At the HSE06 level, a silver atom occupying an indium lattice site in bixbyite In2O3 (Ia-3) (charge -1, spin 1/2, on the In site with 6 O at a mean 2.19 Å, about C2 symmetry, nucleus: In with 6 O at 2.13 to 2.25 Å, 3.43 Å from the atom with the most spin, mean of 2 alike) shows a C_Q(¹¹⁵In) of 161 MHz, a quadrupolar asymmetry parameter η_Q of 0.72, an integrated spin magnetization in the atom's Voronoi volume of -0.001 electrons, a l = 0 projected spin population in the atom's PAW sphere of -0.001 electrons and a local p-channel spin population (PAW-sphere projection) of -0.001 electrons.